Simulation summary

Q: What does rSCAN give for NbWAl10 (P312) (remark: doubtful)?
A: The density of electronic states g(E) within roughly 0.4 eV on either side of the Fermi level is 0.277 states/eV per atom.

Task: estimate the DFT-PBEsol result for FeBaO3 (Pm-3m) (spins alternating (110) planes).
Answer: density of electronic states g(E) within roughly 0.4 eV on either side of the Fermi level 0.285 states/eV per atom, largest atomic spin magnetic moment 2.742 Bohr magnetons and E − E_FM (reference started ferromagnetic) 128.3 meV per Fe atom

Q: What does DFT (LDA) give for RuTi2La3O9 (P4/mmm) (at 16 GPa)?
A: The density of electronic states g(E) within roughly 0.4 eV on either side of the Fermi level is 0.335 states/eV per atom.

Task: estimate the DFT-PBE result for Ti3WGe8 (Amm2).
Answer: density of electronic states g(E) within roughly 0.4 eV on either side of the Fermi level 0.566 states/eV per atom

Q: What does DFT-PBEsol give for WNbO4 (P-421m)?
A: The density of electronic states g(E) within roughly 0.4 eV on either side of the Fermi level is 0.390 states/eV per atom.

Task: estimate the DFT-PBE result for WHfN2 (Pmm2).
Answer: density of electronic states g(E) within roughly 0.4 eV on either side of the Fermi level 0.077 states/eV per atom and total energy with respect to the P-6m2 configuration with 25% unlike-atom pairs -63.52 meV atom⁻¹

Q: What does DFT-PBEsol give for B13N2 (R-3m) (at 4 GPa)?
A: The density of electronic states g(E) within roughly 0.4 eV on either side of the Fermi level is 0.176 states/eV per atom.

Task: estimate the rev-vdW-DF2 result for MoSnSe4 (P-3m1).
Answer: density of electronic states g(E) within roughly 0.4 eV on either side of the Fermi level 0.277 states/eV per atom

Task: estimate the DFT-PBEsol result for GePb2C3 (C2/m).
Answer: density of electronic states g(E) within roughly 0.4 eV on either side of the Fermi level 0.351 states/eV per atom

Q: What does WC give for NbW2TiO8 (Cmm2)?
A: The density of electronic states g(E) within roughly 0.4 eV on either side of the Fermi level is 0.380 states/eV per atom.

Q: What does PBE+D3 give for AsP2 (C2/m)?
A: The density of electronic states g(E) within roughly 0.4 eV on either side of the Fermi level is 0.358 states/eV per atom.

Q: What does DFT-PBEsol give for TaSiC2 (P3m1) (P3m1 order with 12% unlike pairs)?
A: The density of electronic states g(E) within roughly 0.4 eV on either side of the Fermi level is 0.219 states/eV per atom and the ΔE relative to the P63mc configuration is -131.0 meV atom⁻¹.